| compound | space group | case | functional | remark | result | experimental value |
|---|---|---|---|---|---|---|
| Mg₂RuPt₉ | P4/mmm | iron-for-ruthenium substitution, substitution level 1/4 | r2SCAN meta-GGA | doubtful: the cells may be in different spin or electronic states, so their differences needn't come from the stated change | substitutional energy -1.8 eV | - |
| (101̄1)-oriented SrO surface | P6₃/mmc | 6.0 Å thick film | HSE06 hybrid DFT | - | electron affinity 2.4 eV | SrO (Fm-3m): electron affinity = 1 eV |
| CdSe | Pmmn | (100) surface, 10.8 Å film | HSE06 hybrid DFT | - | surface energy γ 0.3 J/m^2 | - |
| AA-stacked graphite (C) | - | nitrogen at a substitutional site, substitution level 1/36 | r2SCAN+rVV10 | doubtful | net spin magnetisation per cell 0.375 μB; max. atomic spin moment ms 0.035 μB | - |
| Cu3AgBi2O6 | P21/c | - | SevenNet-0 (machine-learned potential) | - | formation enthalpy -0.8 eV atom⁻¹ | - |
| MnFe₂Co₄Pd₂ | P3m1 | - | DFT-LDA | - | DOS within ~0.4 eV of EF 1.390 states/eV per atom; spin polarization P close to the Fermi level -24.65 %; max. atomic spin moment ms 2.509 μB | - |
| (010)-oriented Ta₅Co surface | Cmmm | 19.9 Å thick film | r2SCAN+rVV10 | - | DOS within ~0.2 eV of EF 0.919 states/eV per atom | - |
| Ta₂S₃ | P6₃22 | antimony-for-tantalum substitution (site 1 of 3), substitution level 1/24 | r2SCAN meta-GGA | - | substitutional energy 4.3 eV | - |
| Pt₂AgTe₃ | P3̄m1 | neutral interstitial tellurium, 36-atom cell, chemical potentials of the pure elements | r2SCAN+SOC | doubtful: it includes the strain energy of another functional's geometry | ΔEf 0.7 eV | - |
| ZrFeH | Pmma | - | SOGGA11 | - | magnetization M 0.3 μB per atom | - |
| MgCd₃S₃Se | P1 | bismuth-for-cadmium substitution (next to 3 S and 1 Se), substitution level 1/12 | MS1 | - | net spin magnetisation per cell 0.998 μB; max. atomic spin moment ms 0.328 μB | - |
| Ga2AlAs3 | C2221 | Si substituting for Ga (site 1 of 2), 1 in 8 | HSE06 hybrid DFT | doubtful: it includes the strain energy of another functional's geometry | substitutional energy 1.9 eV | - |